Calculated properties

## Mn<sub>6</sub>FeInO<sub>2</sub> [Fm-3m, no. 225]
DFT-r2SCAN results
bulk modulus: 65 GPa

## GaAlAs2 [P3m1], on the lattice of GaAlP2
GW (G₀W₀@r²SCAN) results
calculated smallest direct gap: 2.209 eV

## TaPt3 [Fm-3m]
MACE-MPA-0 (machine-learned potential) results
elastic constant C11: 141.7 GPa
elastic constant C12: 270.5 GPa
elastic constant C44: 130.8 GPa

## Sm<sub>2</sub>CN<sub>2</sub>O<sub>2</sub> [P-3m1, no. 164]
LDA+U results
largest spin moment on one atom: 4.849 μB

## InYAl<sub>2</sub>N<sub>4</sub> [P3m1, no. 156]
MACE-MPA-0 (machine-learned potential) results
lowest optical phonon at the zone centre (negative if imaginary): 51.48 cm⁻¹

## HfNb<sub>4</sub> [C2/m, no. 12]
DFT-PBEsol results
density of states within about 0.2 eV of the Fermi level: 1.438 states/eV per atom
shear modulus (Hill average): 34.24 GPa
Young's modulus (Hill average): 96.00 GPa
Poisson's ratio (Hill average): 0.402
longitudinal speed of sound in a polycrystal: 4.560 km/s
transverse speed of sound in a polycrystal: 1.847 km/s

## Cs<sub>2</sub>HfI<sub>3</sub>Cl<sub>3</sub> [Fmm2, no. 42]
SevenNet-l3i5+D3(BJ) (machine-learned potential) results
formation energy: -1.86 eV/atom

## Ni<sub>2</sub>Cu<sub>2</sub>InSn [P-6m2, no. 187]
DFT-PBEsol results
lowest optical phonon at the zone centre (negative if imaginary): 31.41 cm⁻¹

## CaCdPH [P63mc]
DD-RSH-CAM results
calculated band gap: 2.00 eV

## MgScAlTe<sub>4</sub> [I-4, no. 82], uniaxial strain ε = +0.5% along [110]
SevenNet-0 (machine-learned potential) results
volume: 35.0 Å³/atom

## NaLiGeTeO6 [R3], +2% biaxial strain in the (0001) plane, other dimensions held
DFT-r2SCAN results
mean electron effective mass: 0.48 m_e

## Al<sub>2</sub>NP [R3m, no. 160], (10-10) plane strained biaxially by +1.6%
rev-vdW-DF2 results
reflectance at 589 nm: 24.61 %
refractive index at 589 nm: 2.960
extinction coefficient at 589 nm: 0.156
refractive index at 193 nm: 2.173
extinction coefficient at 193 nm: 2.215

## BaScCoO<sub>6</sub> [P312, no. 149]
BLYP results
net magnetic moment: 0.44 μB/atom

## Pb<sub>4</sub>Zn<sub>2</sub>Se<sub>5</sub>Te [P-3m1, no. 164]
vdW-DF3-opt2 results
volume: 26.3 Å³/atom

## Cu7Pb [Fm-3m]
vdW-DF2 results
volume: 15.1 Å³/atom

## C49 ZrSi<sub>2</sub>, (010) plane strained biaxially by +1%
MVS results
calculated band gap: 0.00 eV
measured: unstrained ZrSi2 (Cmcm): band gap = 0 eV (metallic, no gap)